Task: estimate the r2SCAN+rVV10 result for cubic Si(110) deposited on tetragonal CuAlSe₂(110).
Answer: ideal work of separation (W_sep) 1.90 J/m², closest atomic contact across the interface 2.24 angstrom and dipole-induced potential shift at the interface 0.323 eV

Task: estimate the r2SCAN+rVV10 result for Cu(001) on an Y₂O₃(110) substrate (remark: this method failed a lab check: a work of adhesion's change between two substrates).
Answer: separation work 1.23 J/m², Wad (capped at 2γ_metal) 1.23 J/m² and angle of contact 113 °

Q: What does r2SCAN+rVV10 give for Pm-3m ThRh3(100) on Fm-3m Cu(100), fit 4?
A: The ideal work of separation (W_sep) is 3.76 J/m², the closest atomic contact across the interface is 2.47 angstrom and the work function of ThRh₃ minus that of Cu is 0.347 eV.

Q: What does r2SCAN+rVV10 give for hexagonal Pd₂Si(112̄1) deposited on tetragonal CuInTe₂(110) (remark: this method failed a lab check: work of separation)?
A: The ideal work of separation (W_sep) is 1.16 J/m².

Q: What does r2SCAN+rVV10 give for cubic BaZrO₃(100) deposited on cubic MgSe(100)?
A: The ideal work of separation (W_sep) is 0.824 J/m², the closest atomic contact across the interface is 2.08 angstrom and the dipole-induced potential shift at the interface is -1.17 eV.

Q: What does r2SCAN+rVV10 give for cubic HoS(100) deposited on triclinic HfZrO₄(101) [baddeleyite (-101)] (remark: this method failed a lab check: work of separation)?
A: The ideal work of separation (W_sep) is 1.06 J/m².

Q: What does r2SCAN+rVV10 give for tetragonal PbTiO₃(100) deposited on cubic ZnSe(110)?
A: The ideal work of separation (W_sep) is 0.550 J/m², the closest atomic contact across the interface is 2.00 angstrom and the dipole-induced potential shift at the interface is -0.499 eV.

Task: estimate the r2SCAN+rVV10 result for cubic SrTiO₃(110) deposited on cubic CdSe(110), coincidence cell 2.
Answer: ideal work of separation (W_sep) 0.436 J/m², closest atomic contact across the interface 2.21 angstrom and dipole-induced potential shift at the interface -0.236 eV

Q: What does r2SCAN+rVV10 give for hexagonal Cr₂AlC(0001) deposited on orthorhombic Nb₂B₃(010)?
A: The ideal work of separation (W_sep) is 4.75 J/m², the closest atomic contact across the interface is 2.45 angstrom and the work function of Cr₂AlC minus that of Nb₂B₃ is 0.569 eV.

Q: What does r2SCAN+rVV10 give for cubic NbIr₃(111) deposited on rhombohedral MoS₂(0001) (remark: this method failed a lab check: work of separation)?
A: The ideal work of separation (W_sep) is 1.56 J/m².

Task: estimate the r2SCAN+rVV10 result for orthorhombic V₂C(110) deposited on hexagonal Hf(101̄1).
Answer: ideal work of separation (W_sep) 4.44 J/m², closest atomic contact across the interface 2.24 angstrom and work function of V₂C minus that of Hf -0.694 eV

Task: estimate the r2SCAN+rVV10 result for orthorhombic BaB₂Se₆(001) deposited on cubic GaAs(110).
Answer: ideal work of separation (W_sep) 0.345 J/m², closest atomic contact across the interface 2.35 angstrom and dipole-induced potential shift at the interface 0.863 eV